First-principles data

Formula	Space group	System	Functional	Remark	Result	experiment
Cs2BeO2(010) slab	C2/m	8.8 Å thick layer	MACE-MPA-0 (machine-learned potential)	-	surface energy 0.17 J/m²	-
NbW2S3Te3	Cm	-	r²SCAN+rVV10	-	V/N 22.8 Å³/atom	-
α′-Ag3In	Pm-3m	Al substituting for Ag, 1 in 24	DFT (PBEsol)	doubtful	energy of substitution 0.01 eV	-
HgZn2SSe2(010) slab	Cm	6.0 Å thick layer	r²SCAN+D4+SOC	-	calculated smallest direct gap 1.871 eV	-
MgZnS2	I-42d	(110) surface, 3.9 Å film	r2SCAN meta-GGA	-	surface energy 0.51 J/m²	-
D019 Ti3Sn(10-10) slab	-	5.1 Å thick layer	r2SCAN meta-GGA	-	calculated E_gap 0.00 eV	-
Ti3Pt3Ge2Si	P-62m	-	r2SCAN meta-GGA	-	formation energy per atom -0.89 eV atom⁻¹	-
Fe2Pd6Cu(100) slab	Fmmm	7.8 Å thick layer	HSE06 hybrid DFT	doubtful: it includes the strain energy of another functional's geometry	surface energy 1.52 J/m²	-
Ta5W2	R-3m	neutral Ta_W, supercell size: 28 atoms	DFT (PBEsol)	-	DOS near E_F (about ±0.4 eV) 1.000 states/eV per atom	-
TiRuPtAl	P4mm	(110) surface, 8.9 Å film	DFT (PBEsol)	-	surface energy 1.76 J/m²	-
Ni3Si4	C2/m	(010) surface, 5.4 Å film	HSE06 hybrid DFT	doubtful: it includes the strain energy of another functional's geometry	surface energy 1.84 J/m²	-
β-PbO2	P4_2/mnm	-	r²SCAN+rVV10	doubtful: it includes the strain energy of another functional's geometry	formation energy per atom -1.11 eV atom⁻¹	formation enthalpy -276.6 kJ/mol (β, tetragonal, 298 K)